Relaxed structures from a DFT study of gaseous La(OAc)3; name: tris(acetato)lanthanum

They can include metastable forms and fragments. An ion may have rearranged or come apart. Learned potentials proposed many of the starting structures.

The neutral form of La(OAc)3 (6 C, 9 H, 1 La and 6 O atoms, singlet), relaxed in ωB97X-D3(BJ):
22
pbc="F F F"
La 0.005 -0.002 -0.016
O 1.332 -1.045 -1.81
C 1.837 0.065 -2.176
C 2.832 0.098 -3.306
O 1.528 1.144 -1.575
H 2.641 -0.722 -4.01
H 3.837 -0.044 -2.877
H 2.808 1.072 -3.812
O 0.636 -1.379 1.925
C 0.944 -0.366 2.632
C 1.412 -0.561 4.051
O 0.833 0.81 2.158
H 0.522 -0.592 4.7
H 1.941 -1.517 4.152
H 2.042 0.279 4.368
O -2.248 -0.852 -0.528
C -2.767 0.311 -0.511
C -4.246 0.469 -0.749
O -2.05 1.334 -0.268
H -4.476 1.484 -1.098
H -4.764 0.302 0.209
H -4.601 -0.287 -1.461

The cation of La(OAc)3 (6 C, 9 H, 1 La and 6 O atoms, charge +1, doublet), relaxed in ωB97X-D3(BJ):
22
pbc="F F F"
La -0.132 0.184 0.196
O 1.425 0.357 -1.72
C 2.188 0.628 -2.657
C 2.843 -0.359 -3.574
O 2.476 1.86 -2.911
H 2.046 -0.93 -4.076
H 3.447 -1.042 -2.957
H 3.479 0.133 -4.323
O 0.631 -1.324 1.884
C 0.889 -0.379 2.708
C 1.375 -0.683 4.09
O 0.694 0.831 2.338
H 0.491 -0.767 4.743
H 1.908 -1.642 4.11
H 2 0.136 4.467
O -2.257 -0.745 -0.364
C -2.859 0.38 -0.25
C -4.341 0.473 -0.427
O -2.172 1.417 0.047
H -4.625 1.473 -0.778
H -4.805 0.312 0.56
H -4.7 -0.312 -1.105

The anion of La(OAc)3 (6 C, 9 H, 1 La and 6 O atoms, charge -1, doublet), relaxed in ωB97X-D3(BJ):
22
pbc="F F F"
La 1.225 0.26 0.21
O 0.388 0.776 2.558
C 0.409 -0.445 2.882
C 0.024 -0.844 4.293
O 0.774 -1.352 2.07
H -0.433 -1.843 4.299
H 0.944 -0.884 4.898
H -0.651 -0.099 4.735
O 1.299 0.067 -2.328
C 1.331 -1.196 -2.275
C 1.416 -1.985 -3.567
O 1.326 -1.824 -1.172
H 0.898 -1.451 -4.375
H 2.48 -2.075 -3.841
H 1.004 -2.994 -3.433
O 0.011 2.379 -0.323
C -1.109 1.801 -0.467
C -2.308 2.635 -0.873
O -1.249 0.553 -0.312
H -2.291 2.747 -1.969
H -3.243 2.136 -0.585
H -2.245 3.638 -0.427

The neutral form of La(OAc)2 (4 C, 6 H, 1 La and 4 O atoms, doublet), relaxed in ωB97X-D3(BJ):
15
pbc="F F F"
La -0.987 -0.197 -0.733
O 0.342 1.637 -1.66
C 1.179 0.842 -2.198
C 2.336 1.397 -2.985
O 1.064 -0.419 -2.048
H 2.665 0.677 -3.746
H 3.17 1.566 -2.285
H 2.067 2.36 -3.437
O -1.033 -1.773 1.137
C -1.538 -0.913 1.93
C -1.839 -1.299 3.354
O -1.76 0.279 1.539
H -0.942 -1.086 3.958
H -2.055 -2.373 3.425
H -2.669 -0.699 3.749

The cation of La(OAc)2 (4 C, 6 H, 1 La and 4 O atoms, charge +1, singlet), relaxed in ωB97X-D3(BJ):
15
pbc="F F F"
La -1.314 -0.533 -1.121
O -0.118 1.414 -1.683
C 0.931 0.757 -2.021
C 2.176 1.461 -2.445
O 0.886 -0.523 -1.952
H 2.758 0.832 -3.13
H 2.783 1.635 -1.541
H 1.935 2.435 -2.89
O -1.936 0.1 1.06
C -1.447 -0.964 1.584
C -1.453 -1.168 3.061
O -0.922 -1.832 0.798
H -1.467 -2.238 3.302
H -2.295 -0.635 3.52
H -0.517 -0.739 3.458

The anion of La(OAc)2 (4 C, 6 H, 1 La and 4 O atoms, charge -1, singlet), relaxed in ωB97X-D3(BJ):
15
pbc="F F F"
La -0.814 0.967 -0.139
O 0.414 2.018 -2.097
C 1.254 1.074 -2.119
C 2.385 1.105 -3.129
O 1.201 0.101 -1.301
H 2.58 0.092 -3.509
H 3.294 1.456 -2.615
H 2.151 1.794 -3.952
O -0.589 -1.032 1.313
C -1.595 -0.733 2.031
C -1.945 -1.631 3.201
O -2.29 0.302 1.817
H -1.378 -1.28 4.079
H -1.651 -2.669 2.992
H -3.017 -1.563 3.43
